Si0.5Ge0.5(100)-(2×1):H (1 H per dimer atom), reaction Ge-H* + PH2(tBu) → Ge-PH2* + isobutane (PH2(tBu) = (tert-butyl)phosphine), cell footprint 1.22 nm², gas pressure set to 10 Pa
functional: transition-state theory on rev-vdW-DF2//r²SCAN+rVV10
remark: this method missed its lab check on sticking probabilities; a lower path may exist; a structure isn't fully relaxed; one random arrangement of the alloy; with estimated vibrations
log10 of the rate constant from the adsorbed state in s⁻¹ at 250 °C: -13.2

clean Pt(111), MoCl5 adsorbed on a full inhibitor layer of pyridine (bound by pyridine → C5H4N* + ½ H2; 4.2 per nm²), less one molecule per cell,, supercell area of 1.67 nm²
functional: rev-vdW-DF2//r²SCAN+rVV10
remark: not checked against measurements; the inhibitors move aside, over an unknown barrier
adsorption energy for molecular (undissociated) adsorption, negative if favorable: -1.60 eV

disordered RuO2 layer on Ru(0001), with 3.8 OH per nm² (a model of ruthenium's native oxide), carrying the product of WF6 → WF5* + F* (with further changes of bonds), reaction WF5* + H2 → WHF4* + HF, supercell area of 1.57 nm²
functional: r²SCAN+rVV10
remark: not checked against measurements; one patch of a glass that a learned potential made; the precursor's own reaction is doubtful
reaction barrier from the adsorbed state: 1.58 eV
E_TS relative to the separated reactants: 1.48 eV
reaction energy from the separated reactants to the adsorbed products: 1.11 eV
reaction energy to the fully separated products, referenced to the separated reactants: 1.52 eV
energy of desorption of the volatile product: 0.41 eV

a-HfO2 with an OH site density of 6.7 sites/nm², reaction MoCl5 → MoCl4* + Cl* at a full inhibitor layer of trimethoxy(propyl)silane (bound by Si(nPr)(OMe)3 + H* → SiC5H13O2* + CH4O; 2.5 per nm²), supercell area of 1.19 nm²
functional: HSE06-D3(BJ)//r²SCAN+rVV10
remark: not checked against measurements; from a constrained structure, not a true saddle; its electronic state is in doubt; one patch of a glass that a learned potential made
reaction barrier from the adsorbed state: 1.00 eV

amorphous WO3 with 4.1 OH per nm² (a model of tungsten's native oxide), carrying the product of O-H* + Ru(C6H6)(chd) → O-Ru(C6H6)(chd·H)*, reaction Ru(C6H6)(chd·H)* + H2 → Ru(chd·H)(H2)* + C6H6 (with the co-reactant's H-H bond parted), cell footprint 1.46 nm², gas pressure set to 10 Pa
functional: transition-state theory on rev-vdW-DF2//r²SCAN+rVV10
remark: not checked against measurements; a higher saddle may lie on the way; a lower path may exist; an unconfirmed saddle; one patch of a glass that a learned potential made; with estimated vibrations
Arrhenius activation energy at 250 °C, relative to the adsorbed state: 0.41 eV
log10 of the rate constant from the adsorbed state in s⁻¹ at 250 °C: 7.6
log10 of the reaction probability per impingement at T = 250 °C: -4.5

pristine (100) surface of TiN, reaction [C2H6N]* + RuCpEt(CO)2 → [C2H6N]Ru(C5H5)Et(CO)* + CO (RuCpEt(CO)2 = dicarbonyl(cyclopentadienyl)(ethyl)ruthenium) at a full inhibitor layer of bis(dimethylamino)dimethylsilane (bound by SiMe2(NMe2)2 → SiC4H12N* + C2H6N*; 1.1 per nm²), less one molecule per cell,, supercell area of 1.78 nm²
functional: optB88-vdW//r²SCAN+rVV10
remark: not checked against measurements; an unconfirmed saddle
E_TS relative to the separated reactants: 1.19 eV
reaction barrier from the adsorbed state: 2.27 eV

α-cristobalite SiO2(101) surface with 4.9 OCH3 groups per nm², reaction OMe* + HfCl4 → Cl* + HfCl3(OMe), supercell area of 1.63 nm²
functional: rev-vdW-DF2//r²SCAN+rVV10
remark: r2SCAN+rVV10 missed its lab check on barriers
reaction barrier from the adsorbed state: 1.30 eV
E_TS relative to the separated reactants: 0.56 eV

amorphous Si3N4 with 4.3 NH2 and 4.3 NH per nm², tetrakis(dimethylamido)hafnium adsorbed on a full inhibitor layer of (3-aminopropyl)triethoxysilane (bound by APTES → SiC9H22NO3* + H*; 1.7 per nm²), less one molecule per cell,, 1.16 nm² cell, gas at 10 Pa
functional: transition-state theory on HSE06-D3(BJ)//r²SCAN+rVV10
remark: not checked against measurements; one patch of a glass that a learned potential made; the slab has a lower form; with estimated vibrations
log10 of the fractional coverage of physisorbed or chemisorbed intact molecules in equilibrium with the gas at 250 °C, not counting reactions: -11.8